First-principles data

formula, method, migration barrier [eV]
"arsenic diffusion via the Si²⁺–O–Si⁴⁺ bridge (across site 21, ∠Si–O–Si = 148°) in Si(001)/SiO2 interface model A", "r²SCAN (VASP, relaxed, repeats: 2x1x1, spin orbit: False)", 0.96